r2SCAN+rVV10 with HSE06 band edges gives the orthorhombic strontium stannate (001)/orthorhombic strontium pyroniobate (010) heterojunction an Ev(SrSnO₃) - Ev(Sr₂Nb₂O₇) of 0.0526 eV and an Ec(SrSnO₃) - Ec(Sr₂Nb₂O₇) of -0.426 eV.
r2SCAN+rVV10 with HSE06 band edges gives the orthorhombic silicon diselenide (110)/tetragonal bismuth oxyselenide (103) heterojunction an Ev(SiSe₂) - Ev(Bi₂O₂Se) of -0.749 eV and an Ec(SiSe₂) - Ec(Bi₂O₂Se) of 0.960 eV.
r2SCAN+rVV10 with HSE06 band edges gives F-43m InAs(100) on Pnma MoO3(100) an Ev(InAs) - Ev(MoO₃) of 2.94 eV and an Ec(InAs) - Ec(MoO₃) of 0.0270 eV.
r2SCAN+rVV10 with HSE06 band edges gives Fm-3m CaF2(110) on Pnnm RuSb2(110), fit 2 an Ev(CaF₂) - Ev(RuSb₂) of -4.73 eV and an Ec(CaF₂) - Ec(RuSb₂) of 4.24 eV.
r2SCAN+rVV10 with HSE06 band edges gives P21/c Pb2O3(10-2) on P3221 SiO2(10-10) an Ev(Pb₂O₃) - Ev(SiO₂) of 1.41 eV and an Ec(Pb₂O₃) - Ec(SiO₂) of -4.47 eV.
r2SCAN+rVV10 with HSE06 band edges predicts that the cubic strontium fluoride (111)/tetragonal hafnium germanate (001) heterojunction has an Ev(SrF₂) - Ev(HfGeO₄) of -2.14 eV and an Ec(SrF₂) - Ec(HfGeO₄) of 0.687 eV.
r2SCAN+rVV10 with HSE06 band edges gives the rhombohedral KLaO₂(0001)/rhombohedral RbYS₂(101̄4) heterojunction an Ev(KLaO₂) - Ev(RbYS₂) of 1.33 eV and an Ec(KLaO₂) - Ec(RbYS₂) of 3.24 eV.
r2SCAN+rVV10 with HSE06 band edges gives the cubic calcium fluoride (110)/cubic germanium(110) heterojunction, coincidence cell 2 an Ev(CaF₂) - Ev(Ge) of -6.57 eV and an Ec(CaF₂) - Ec(Ge) of 2.26 eV.
r2SCAN+rVV10 with HSE06 band edges gives the cubic potassium magnesium fluoride (110)/rhombohedral bismuth ferrite (112̄0) heterojunction an Ev(KMgF₃) - Ev(BiFeO₃) of -3.64 eV and an Ec(KMgF₃) - Ec(BiFeO₃) of 2.78 eV.
r2SCAN+rVV10 with HSE06 band edges gives the cubic calcium oxide (100)/rhombohedral SrNiF₆(101̄0) heterojunction an Ev(CaO) - Ev(SrNiF₆) of 2.50 eV and an Ec(CaO) - Ec(SrNiF₆) of 3.98 eV.
r2SCAN+rVV10 with HSE06 band edges predicts that the cubic barium fluoride (111)/rhombohedral IGZO(112̄0) heterojunction has an Ev(BaF₂) - Ev(InGaZnO₄) of -2.98 eV and an Ec(BaF₂) - Ec(InGaZnO₄) of 2.87 eV.
r2SCAN+rVV10 with HSE06 band edges gives the titanium dioxide (112) (I4₁/amd)/cubic barium selenide (100) heterojunction an Ev(TiO₂) - Ev(BaSe) of -3.20 eV and an Ec(TiO₂) - Ec(BaSe) of -2.28 eV.
r2SCAN+rVV10 with HSE06 band edges gives the cubic magnesium sulfide (100)/cubic carbon(100) heterojunction an Ev(MgS) - Ev(C) of -2.91 eV and an Ec(MgS) - Ec(C) of -4.38 eV.
r2SCAN+rVV10 with HSE06 band edges predicts that the orthorhombic dicalcium silicide (001)/tetragonal CaGeN₂(110) heterojunction has an Ev(Ca₂Si) - Ev(CaGeN₂) of 1.67 eV and an Ec(Ca₂Si) - Ec(CaGeN₂) of -1.66 eV.
r2SCAN+rVV10 with HSE06 band edges gives the cubic zinc selenide (111)A/trigonal lanthanum oxysulfide (0001) heterojunction an Ev(ZnSe) - Ev(La₂O₂S) of 1.35 eV and an Ec(ZnSe) - Ec(La₂O₂S) of -0.395 eV.
r2SCAN+rVV10 with HSE06 band edges predicts that the orthorhombic molybdenum trioxide (100)/cubic lead selenide (110) heterojunction has an Ev(MoO₃) - Ev(PbSe) of -2.70 eV and an Ec(MoO₃) - Ec(PbSe) of 0.192 eV.
r2SCAN+rVV10 with HSE06 band edges gives the orthorhombic bismuth indate (100)/tetragonal strontium disulfide (112) heterojunction an Ev(BiInO₃) - Ev(SrS₂) of -1.92 eV and an Ec(BiInO₃) - Ec(SrS₂) of -0.461 eV.
r2SCAN+rVV10 with HSE06 band edges gives the cubic silicon(110)/cubic boron phosphide (110) heterojunction an Ev(Si) - Ev(BP) of -0.0332 eV and an Ec(Si) - Ec(BP) of -0.868 eV.
r2SCAN+rVV10 with HSE06 band edges gives P63/mmc BN(0001) on P-3m1 SrMg2N2(10-11) an Ev(BN) - Ev(SrMg₂N₂) of -3.57 eV and an Ec(BN) - Ec(SrMg₂N₂) of -1.00 eV.
r2SCAN+rVV10 with HSE06 band edges predicts that P-3m1 HfS2(0001) on P-3m1 SnS2(0001) has an Ev(HfS₂) - Ev(SnS₂) of 0.388 eV and an Ec(HfS₂) - Ec(SnS₂) of -0.0488 eV.
r2SCAN+rVV10 with HSE06 band edges gives the hexagonal zinc sulfide (0001)A [4H polytype]/cubic lithium telluride (111) heterojunction an Ev(ZnS) - Ev(Li₂Te) of -1.66 eV and an Ec(ZnS) - Ec(Li₂Te) of -1.14 eV.
r2SCAN+rVV10 with HSE06 band edges predicts that the cubic barium oxide (100)/cubic silicon(100) heterojunction, coincidence cell 2 has an Ev(BaO) - Ev(Si) of -1.40 eV and an Ec(BaO) - Ec(Si) of 0.712 eV.
r2SCAN+rVV10 with HSE06 band edges gives Pnma CaTiO3(010) on I4/mmm Sr2TiO4(001) an Ev(CaTiO₃) - Ev(Sr₂TiO₄) of 0.0480 eV and an Ec(CaTiO₃) - Ec(Sr₂TiO₄) of 0.440 eV.
r2SCAN+rVV10 with HSE06 band edges gives the rhombohedral aluminum fluoride (101̄1)/orthorhombic lanthanum borate (100) heterojunction an Ev(AlF₃) - Ev(LaBO₃) of -3.05 eV and an Ec(AlF₃) - Ec(LaBO₃) of 0.966 eV.